Simulation summary

compound, symmetry, method, net spin moment [Bohr magnetons per atom]
VMn6Al5 intermetallic, "Immm, no. 71", DFT-r2SCAN, 1.5